Computed values

Q: What does r2SCAN give for monoclinic PtSr$_2$TeO$_6$ in C2/m, No. 12?
A: The mean distance from the Pt site to its 4 nearest neighbours is 2.018 Å.